At the DFT (PBEsol) level, ordered Fe₃Si₀.₇₅Ge₀.₂₅ (space group Pm3̄m) shows a density of 8.003 g/cm³, a mean distance to the nearest neighbour of 2.394 Å, a lattice constant a of 5.557 Å, a mean distance from Ge to its 8 nearest neighbours of 2.431 Å and a mean distance from Si to its 8 nearest neighbours of 2.398 Å.